Simulation summary

Crystal & Space group & System & Theory & Remark & Result \\
\hline
NbTiPb$_2$O$_6$ & P4/mmm & - & PW91 & - & density of states within about 0.2 eV of the Fermi level 0.256 states/eV per atom \\
Cd$_3$AgPt$_3$Co & P4mm & in the CoNi$_3$AgCd$_3$ lattice & DFT (PBE) & - & density of states within about 0.2 eV of the Fermi level 0.752 states/eV per atom; spin polarisation near the Fermi level -53.04 %; largest spin moment on one atom 1.481 μB \\
V$_3$ZrC$_4$ & R$\bar{3}$m & - & DFT (PBEsol) & - & density of states within about 0.2 eV of the Fermi level 0.499 states/eV per atom \\
Ni$_2$Pt$_2$MoSi$_4$ & P3m1 & in the CoPt$_2$Ni$_2$Si$_4$ lattice & rSCAN & - & density of states within about 0.2 eV of the Fermi level 0.571 states/eV per atom \\
IrRe$_3$ & I4/mmm & ε$_{biax}$ = -2% in the (001) plane & DFT (r2SCAN) & - & density of states within about 0.2 eV of the Fermi level 0.679 states/eV per atom; mean Fermi velocity 6.050 10⁵ m/s; energy relative to the unstrained cell 26.59 meV/atom; mean in-plane stress, positive in tension -15.30 GPa \\
Sn2CdSeTe2 & P3m1 & on the lattice of Sn2GeSeTe2 & DFT (PBEsol) & doubtful & density of states within about 0.2 eV of the Fermi level 0.130 states/eV per atom \\
Cd$_3$B$_2$Pb$_3$C$_2$ & P$\bar{6}$m2 & - & PW91 & - & density of states within about 0.2 eV of the Fermi level 0.430 states/eV per atom \\
A15 GaMo$_3$ & - & +1.5% [001] uniaxial strain, lateral dimensions fixed & DFT (r2SCAN) & - & density of states within about 0.2 eV of the Fermi level 0.435 states/eV per atom; energy relative to the unstrained cell 4.350 meV/atom; uniaxial stress, positive in tension 6.373 GPa \\